DFT results

ZrPtSi2 in Cmcm by PBEsol => Debye characteristic temperature from elastic data 385.9 K
LaY5As6 in C2/m by PBEsol => Debye characteristic temperature from elastic data 335.4 K
Ta2Ti3C5 in Immm, no. 71 by PBEsol => Debye characteristic temperature from elastic data 741.2 K
KTlI2 in C2/m, no. 12 by r2SCAN => Debye characteristic temperature from elastic data 109.8 K
scandium arsenate in Cmcm, no. 63 by SevenNet-l3i5 (machine-learned potential) => Debye characteristic temperature from elastic data 479.8 K
Ta4Nb4Co in I4/mmm, no. 139 by PET-OMat-S (machine-learned potential) => Debye characteristic temperature from elastic data 228.1 K
Mg2ZrRh in P4mm by PBEsol => Debye characteristic temperature from elastic data 318.1 K
La2Ag2O5 in C2/m, no. 12 by PBEsol => Debye characteristic temperature from elastic data 324.8 K
Ta4Re3Ir in Pmmm, no. 47 by PET-OMAD-S (machine-learned potential) => Debye characteristic temperature from elastic data 314.8 K
AgTlS2 in C2/m, no. 12 by PBEsol => Debye characteristic temperature from elastic data 200.2 K
Sc8AsP3Se4 in R-3m, no. 166 by SevenNet-0 (machine-learned potential) => Debye characteristic temperature from elastic data 354.8 K
In3PAs2 in Imm2, no. 44 by PBEsol => Debye characteristic temperature from elastic data 253.8 K
alpha-diniobium carbide in Pnma, no. 62 by r2SCAN => Debye characteristic temperature from elastic data 556.6 K [experiment: NbC0.5 (alloy, rhombic): Debye temperature 662 K (calorimetric)]
YErNi6Si4 in P6/mmm, no. 191 by PET-OMat-S (machine-learned potential) (remark: not the ground state) => Debye characteristic temperature from elastic data 448.6 K
ScRuPtSn in I-4m2, no. 119 by PBEsol => Debye characteristic temperature from elastic data 352.5 K
Pt2Pd4In in C2/m by PBEsol => Debye characteristic temperature from elastic data 281.9 K
Y2VAsO8 in I-4, no. 82 by r2SCAN => Debye characteristic temperature from elastic data 542.1 K
GaScAlN2P in Cm, no. 8 by PET-OMAD-S (machine-learned potential) => Debye characteristic temperature from elastic data 472.1 K
Pb4Ge2TeSe5 in C2/m, no. 12 by PET-OMAD-S (machine-learned potential) => Debye characteristic temperature from elastic data 199.8 K
Zr2CdAu in P2_1/m, no. 11 by PET-OMat-S (machine-learned potential) => Debye characteristic temperature from elastic data 239.7 K
Sc2ZrO in Cmmm, no. 65 by PBEsol => Debye characteristic temperature from elastic data 422.6 K
RbMgBi in P4/nmm, no. 129 by PBEsol => Debye characteristic temperature from elastic data 157.8 K
CrRhPt4 in Cm, no. 8 by PET-OMat-S (machine-learned potential) => Debye characteristic temperature from elastic data 279.1 K
Sc3Zn4Sn2 in P-62m, no. 189 by PBEsol => Debye characteristic temperature from elastic data 357.5 K